DFT results

Crystal	Space group	System	Method	Remark	Result
α-PbO2-type TiO2 with 4 Y for Ti and 2 O vacancies in 8 formula units	-	most stable arrangement identified, cell fully relaxed at 0 GPa	PBEsol	the same calculation in r2SCAN+rVV10 missed its lab check; the rutile cell is probably only metastable; the α-PbO2-type cell is probably only metastable; these methods wrongly put other TiO2 phases below rutile; the α-PbO2-type cell's phonons weren't tested	relative phase energy E − E(rutile) -22.5 meV per formula unit
Rh	Fm-3m, No. 225	rhenium replacing rhodium at the 60-degree (1/2)⟨110⟩ dislocation, dislocation with b = 1/2⟨110⟩ lying along ⟨110⟩ in the (111) slip plane, defect–image distance 8.0 Å along the line	r²SCAN on PBEsol geometries	this method missed its lab check in other metals	segregation energy to the dislocation, sign chosen so that positive means attraction 0.16 eV
attack by HF(aq) on the SiON model cluster Si(OSiH3)(NH2)2-NHSiH3 with rupture of the Si–N bond	-	microsolvated by 3 extra waters, 1 mol/L etchant, associative route	r²SCAN-D4/SMD//B3LYP-D4	this method missed its lab check	reactant-complex free energy at 25 °C, referenced to the free reactants 4.6 kJ mol⁻¹; G(TS1) − G(separated reactants) for Si–F formation at 25 °C 12.3 kJ mol⁻¹; Gibbs free energy of the first intermediate (adduct) relative to the separated reactants at 25 °C -44.3 kJ mol⁻¹; relative free energy ΔG of transition state 2 (Si–O bond making accompanied by 2 H transfers) at 25 °C with the separated reactants taken as zero 15.3 kJ mol⁻¹; free energy of intermediate 2 (an adduct) with respect to the isolated reactants at 25 °C -66.2 kJ mol⁻¹; relative Gibbs energy of intermediate 3 (adduct, 25 °C, separated reactants = 0) -31.4 kJ mol⁻¹
*H2O + *F → *HF + *OH on Ir(211)	-	-	r²SCAN+rVV10//rev-vdW-DF2	not checked against measurements	reaction energy at infinite separation of the adsorbed species 0.20 eV
AbA BcB-stacked WS2 bilayer at 0° twist	-	ε_xx = ε_yy = +2%, atomic planes listed from the bottom, A/B/C for anions and a/b/c for cations	optB86b-vdW	not checked against measurements; sensitive to the choice of valence shells	interlayer gap Δz between the interfacial atomic planes 3.041 Å
gaseous isopropoxodimethylindium (InMe2(OiPr))	-	C atom (bonded to 3 H and C; one of 2 alike), gas phase, single molecule	HSE06 ΔSCF on r²SCAN+rVV10 geometries	its lab check passed, but lacked some of these elements	vacuum-referenced C 1s core-level binding energy calibrated against one experimental peak 289.87 eV; C 1s BE shift from C with 4 bonded H neighbors in CH4 vapor -0.97 eV
hydroxylated (0001) surface of wurtzite ZnO with 5.6 bridging OH groups per nm²	-	band of the bend of OH bonded to three Zn (the higher in wavenumber of 2 such; 2 modes per cell) at the reacting site before the step O-H* + SiMe3(NMe2) → O-SiMe3* + HNMe2, slab model with a cell area of 1.1 nm²	r²SCAN+rVV10	such values missed their lab check in r2SCAN+rVV10; the slab has an unscreened polarization field	harmonic vibrational frequency of the band's lowest mode 571 cm-1; highest harmonic frequency in the band 592 cm-1
Pt(111) whose terrace holds 0.9 F atoms per nm²	-	etch step *PtF4 + *F → PtF5(g) (the Pt is an adatom, and takes F from the terrace), in-plane supercell area: 1.07 nm2	transition-state theory on RPBE//r²SCAN+rVV10	not checked against measurements; its electronic state is in doubt; the products lie above the transition state	log10 of the barrier-crossing rate constant in s⁻¹ from the initial state, 25 °C -2.9; log10 of the barrier-crossing rate constant in s⁻¹ from the initial state, 250 °C 3.6; log10 of the barrier-crossing rate constant in s⁻¹ from the initial state, 600 °C 7.0
tetragonal (P42/nmc) Hf0.5Zr0.5O2 doped with W on 6.25% of the cation sites and charge-compensating vacancies on 3.12% of the cation sites	-	relaxed lattice parameters and positions (zero stress), one Zr15Hf14W2O64 SQS, no configurational averaging	r²SCAN+rVV10	not checked against measurements; the tetragonal cell is distorted, and is tetragonal only on average	theoretical band gap (counting any defect levels) 3.32 eV
gas-phase dissociation GaMe(SMe) → Ga(SMe) + CH3	-	-	ωB97M-V//ωB97X-D3(BJ)	not checked against measurements	bond dissociation energy at 0 K 1.15 eV
low-density amorphous structure of InGaZnO4 at 4.75 grams per cubic centimetre	-	Zn atom (bonded to 4 O at 1.91 to 2.05 Å), quenched structure 2, no defects	LAK on r²SCAN geometries	such values missed their lab check; a learned potential made the glass	QCC C_Q for Zn-67 -18.6 MHz
wurtzite ZnO with 8.33% Mg on the cation sublattice	-	relaxed lattice parameters and positions (zero stress), one Zn44Mg4O48 SQS, no configurational averaging	r²SCAN+rVV10	-	mean Bader charge on Zn atoms 1.29 e; mean Bader charge on Mg atoms 1.74 e; mean Bader charge on O atoms -1.32 e
amorphous-phase Ga2O3	-	Ga atom (neighbours O at 1.88, 1.91 and 1.97 Å; nearest metal Ga at 2.81 Å; 1.73 Å from the defect) with the most spin in its sphere at an O vacancy (charge +1; the missing O was bonded to 3 Ga; nearest metals Ga at 1.7 Å, Ga at 2.3 Å, Ga at 3.1 Å, Ga at 3.3 Å and Ga at 3.6 Å)	LAK on r²SCAN geometries	a learned potential made the glass; this form is never the stable one in HSE06	s-orbital spin population in the atom's PAW sphere 0.213 electrons; atomic p spin population (PAW sphere) 0.139 electrons; d spin density integrated over the atom's PAW sphere -0.006 electrons
α-Al2O3	R-3c, No. 167	substitutional fluorine impurity at the oxygen site, defect charge of -1	r2SCAN	-	Bader atomic charge at a single Al site (distance to defect centre: 1.6 Å) 1.84 e; Bader atomic charge at a single Al site (distance to defect centre: 1.8 Å) 2.51 e; Bader atomic charge at a single Al site (distance to defect centre: 2.2 Å) 2.45 e; Bader atomic charge at a single Al site (distance to defect centre: 2.4 Å) 1.89 e; Bader atomic charge at a single O site (distance to defect centre: 2.5 Å) -1.67 e; mean Bader charge per atom for 3 O atoms lying 2.6 Å from the defect center -1.66 e
adsorbed layer of B atoms on Mo(111)	-	periodic surface cell of 1.2 square nanometres	rev-vdW-DF2	-	work function for an areal density of 11.6 adsorbates per nm² 5.13 eV; mean Bader partial charge summed over each adsorbate, at 11.6 adsorbates per square nanometer -0.50 e; work function for an areal density of 17.5 adsorbates per nm² 5.17 eV; mean Bader partial charge summed over each adsorbate, at 17.5 adsorbates per square nanometer -0.41 e; work function for an areal density of 23.3 adsorbates per nm² 4.88 eV; mean Bader partial charge summed over each adsorbate, at 23.3 adsorbates per square nanometer -0.36 e
(110) surface of body-centered cubic tungsten with 7.9 hydrogen atoms per square nanometer randomly deposited and then annealed	-	averaged over 2 configurations, surface cell area 114 Å²	r²SCAN + Boltzmann transport	this method missed its lab check	degree of diffuse electron scattering, 1 - p (0 when purely specular) 0.229; direction-averaged (ρ − ρ_bulk)·d per surface of a thick film 3.33 μΩ cm nm; thickness-normalised excess resistivity Δρ·d for one surface of a thick film, current in the [001] direction 3.32 μΩ cm nm; thickness-normalised excess resistivity Δρ·d for one surface of a thick film, current in the [1-10] direction 3.33 μΩ cm nm
protonolysis reaction TiF4 + (CH3)3CNH2 → Ti((CH3)3CNH)F3 + HF in the gas phase	-	-	ωB97X-D3(BJ)	-	r(Ti–N) for the bond formed in the first product 1.84 Å; Ti-N Mayer BO (bond formed, product 1) 1.15; net atomic charge of Ti in the first product by Hirshfeld partitioning 0.70 e; H-F distance (new bond, second product) 0.93 Å; H–F Mayer bond order in the second product (new bond) 0.97
free-standing (111) slab of polar orthorhombic (Pca21) HfO2 with 5 cation layers	-	P ∥ c, 6 H2O(ads) per face, 45 Å² cell	r²SCAN+rVV10	not checked against measurements	effective coordination number in cation layer 1, counted from the positively polarized surface 6.5; effective coordination number in cation layer 2, counted from the positively polarized surface 6.5; effective coordination number in cation layer 3, counted from the positively polarized surface 6.6; effective coordination number in cation layer 4, counted from the positively polarized surface 6.6; effective coordination number in cation layer 5, counted from the positively polarized surface 6.7
a shorted capacitor of polar (Pca21) Hf0.5Zr0.5O2 (001) between Mo(001) electrodes	-	8 cation planes thick, ordered alloy, bcc Mo strained to fit the film, abrupt single-domain model, polarization counted from cubic fluorite	r²SCAN+rVV10	not checked against measurements; the electrode is strained by up to 5.6%	P_⊥ (E = 0, mid-film structure, vs. cubic fluorite) 59.1 μC/cm²; electric displacement at the centre of the film 59.8 μC/cm²; out-of-plane strain ε_33 at the film's midplane (reference: bulk at the same in-plane lattice) -0.2 %
SiC	P63mc, No. 186	Ge_C substitutional defect at a (0001) double Shockley SF (DSSF) with (6,2) stacking, 4H structure, Zhdanov indices listed towards the silicon face, 0 charge state, its cubic site in the unfaulted crystal taken as zero	PBEsol on rescaled r²SCAN geometries (VASP)	not checked against measurements	site energy ΔE in a cubic stacking environment, 0.9 Å from the centre of the planar defect towards the cation-terminated face 0.027 eV; site energy at 1.6 Å from the fault center toward the anion face (cubic stacking) 0.026 eV; site energy at 4.1 Å from the fault center toward the anion face (cubic stacking) 0.015 eV
atomic Sc adlayer on Al/Sc-terminated Al3Sc(111)	-	periodic surface cell of 1.16 square nanometres	r²SCAN+rVV10//rev-vdW-DF2	not checked against measurements; lies above a mixture of thinner and denser layers in rev-vdW-DF2; may include the slab's own magnetism; the program warned about an electronic state	mean formation energy per adsorbate at 3.4 per nm², against Sc(s) 0.20 eV; mean formation energy per adsorbate at 5.2 per nm², against Sc(s) 0.18 eV
gaseous MoS2	-	name: molybdenum disulfide	r²SCAN-D4//ωB97X-D3(BJ)	the singlet is spin-contaminated, so the true gap is probably about twice this	electronic energy difference (singlet minus triplet) 0.24 eV
gaseous Nb(NtBu)F⁺	-	cation of: (tert-butylimido)fluoroniobium	ωB97M-V//ωB97X-D3(BJ)	-	ground-state multiplicity 2
gas-phase dissociative electron attachment e⁻ + InMe2(StBu) → InMe2 + StBu⁻	-	-	r²SCAN-D4//ωB97X-D3(BJ)	not checked against measurements	thermodynamic threshold energy at 0 K 1.11 eV